Y2CdGe2 (space group No. 127) by DFT-r2SCAN => Y 4d projected DOS at the Fermi level (states/eV per Y atom) 0.50, Cd 4d projected DOS at the Fermi level (states/eV per Cd atom) 0.012, Ge 4s projected DOS at the Fermi level (states/eV per Ge atom) 0.004, Ge 4p projected DOS at the Fermi level (states/eV per Ge atom) 0.14
La8Rh5Au (space group I-4) by DFT-r2SCAN => La 5d projected DOS at the Fermi level (states/eV per La atom) 0.26, La 4f projected DOS at the Fermi level (states/eV per La atom) 0.031, Rh 4d projected DOS at the Fermi level (states/eV per Rh atom) 0.074, Au 5d projected DOS at the Fermi level (states/eV per Au atom) 0.021
Sc6Zr2N (space group No. 15) by DFT-r2SCAN => Sc 3d projected DOS at the Fermi level (states/eV per Sc atom) 0.68, Zr 4d projected DOS at the Fermi level (states/eV per Zr atom) 0.75, N 2p projected DOS at the Fermi level (states/eV per N atom) 0.053
La2Ni4CuSb3 (space group No. 115) by DFT-r2SCAN => La 5d projected DOS at the Fermi level (states/eV per La atom) 0.55, La 4f projected DOS at the Fermi level (states/eV per La atom) 0.073, Ni 3d projected DOS at the Fermi level (states/eV per Ni atom) 0.50, Cu 3d projected DOS at the Fermi level (states/eV per Cu atom) 0.093, Sb 5s projected DOS at the Fermi level (states/eV per Sb atom) 0.015, Sb 5p projected DOS at the Fermi level (states/eV per Sb atom) 0.26
Ho2Ni2In (space group No. 65) by DFT-r2SCAN => Ho 5d projected DOS at the Fermi level (states/eV per Ho atom) 0.46, Ni 3d projected DOS at the Fermi level (states/eV per Ni atom) 0.38, In 5s projected DOS at the Fermi level (states/eV per In atom) 0.038, In 5p projected DOS at the Fermi level (states/eV per In atom) 0.42
Sr3TiNb2O9 (space group P-3m1) by r2SCAN+U => Sr 4d projected DOS at the Fermi level (states/eV per Sr atom) 0.040, Ti 3d projected DOS at the Fermi level (states/eV per Ti atom) 0.89, Nb 4d projected DOS at the Fermi level (states/eV per Nb atom) 1.05, O 2p projected DOS at the Fermi level (states/eV per O atom) 0.044
PdPt5Ga2 (space group No. 55) by DFT-r2SCAN => Pd 4d projected DOS at the Fermi level (states/eV per Pd atom) 0.79, Pt 5d projected DOS at the Fermi level (states/eV per Pt atom) 0.88, Ga 4s projected DOS at the Fermi level (states/eV per Ga atom) 0.21, Ga 4p projected DOS at the Fermi level (states/eV per Ga atom) 0.14
Fe4ZnGaC2 (space group No. 187) by DFT-r2SCAN => Fe 3d projected DOS at the Fermi level (states/eV per Fe atom) 0.28, Zn 3d projected DOS at the Fermi level (states/eV per Zn atom) 0.003, Ga 4s projected DOS at the Fermi level (states/eV per Ga atom) 0.004, Ga 4p projected DOS at the Fermi level (states/eV per Ga atom) 0.043, C 2p projected DOS at the Fermi level (states/eV per C atom) 0.023